DFT results

(100)-oriented V7Ru surface (space group I4/mmm, no. 139), 4.2 Å film / HSE12 / density of states within about 0.2 eV of the Fermi level 0.936 states/eV per atom
IrRhNi2 (space group I-4m2, no. 119) / r2SCAN / density of states within about 0.2 eV of the Fermi level 1.248 states/eV per atom / mean Fermi velocity 3.055 10⁵ m/s
Au4Ag3In2, slab model of the (001) surface, about 8 Å thick (on the ordered crystal's own axes) / HSE06 (remark: doubtful) / density of states within about 0.2 eV of the Fermi level 0.346 states/eV per atom
TaFeB (space group P-62m) / vdW-DF-cx / density of states within about 0.2 eV of the Fermi level 0.621 states/eV per atom
(100)-oriented Ta2Pd surface (space group Fmmm, no. 69), 12.7 Å film / HSE12 / density of states within about 0.2 eV of the Fermi level 0.520 states/eV per atom
MgScNi (space group P4/mmm, no. 123) / PBEsol / density of states within about 0.2 eV of the Fermi level 0.676 states/eV per atom
(110)-oriented La3InGe surface (space group Fmmm, no. 69), 5.8 Å film / r2SCAN / density of states within about 0.2 eV of the Fermi level 1.035 states/eV per atom
MoCo3Al2 (space group P4/mmm), (101) surface, 5.2 Å film / PBEsol / density of states within about 0.2 eV of the Fermi level 0.839 states/eV per atom
(101)-oriented CsRh2As2 surface (space group I4/mmm, no. 139), 11.5 Å film / r2SCAN / density of states within about 0.2 eV of the Fermi level 0.448 states/eV per atom
(11-20)-oriented Ca2MgIn6 surface (space group P-3m1, no. 164), 9.6 Å film / rev-vdW-DF2 / density of states within about 0.2 eV of the Fermi level 0.579 states/eV per atom
MoCoNi2, (001) film, about 8 Å thick ({0001} on the underlying hexagonal axes) / BEEF-vdW / density of states within about 0.2 eV of the Fermi level 0.864 states/eV per atom
Rh6CoPt2, slab model of the (100) surface, about 11 Å thick (on the ordered crystal's own axes) / HISS / density of states within about 0.2 eV of the Fermi level 0.331 states/eV per atom / spin polarisation near the Fermi level -1.33 % / largest spin moment on one atom 2.488 μB
(010)-oriented Sc5PS4 surface (space group Immm, no. 71), 10.3 Å film / r2SCAN / density of states within about 0.2 eV of the Fermi level 0.608 states/eV per atom
AgGeSeS2 (space group C2/m, no. 12), 2D sheet, 2 layers / rVV10 / density of states within about 0.2 eV of the Fermi level 0.585 states/eV per atom
(001)-oriented AgInBi surface (space group Immm, no. 71), 5.9 Å film / HSE06 / density of states within about 0.2 eV of the Fermi level 0.626 states/eV per atom
ZrIr2Si (space group Cmcm), (001) surface, 6.9 Å film / HSE06 / density of states within about 0.2 eV of the Fermi level 0.608 states/eV per atom